Q: What does r²SCAN give for the recoil ejection of MoCl from the surface of initially clean Mo(100) with 2.5 Cl atoms added per nm² (kick along the outward normal to the group MoCl as a whole with ligands that it shared with its neighbours, which has 9 Mo-Mo and 1 Cl-Mo bonds to the surface and whose Mo lies 2.12 Å below the highest atom, 0.79 nm² cell at 0 K)?
A: The mean length of the Mo-Mo bonds anchoring it to the surface, before the kick is 2.95 Å, the pre-recoil Cl–Mo bond distance between the kicked species and the surface is 2.50 Å, the length of the group's internal Mo-Cl bond before the kick is 2.50 Å, the net Bader charge on the group before the kick is -0.39 e, the QTAIM charge of the kicked Mo atom prior to the kick is 0.22 e and the pre-recoil average Bader net charge of the molybdenum atoms bonded to it is 0.05 e.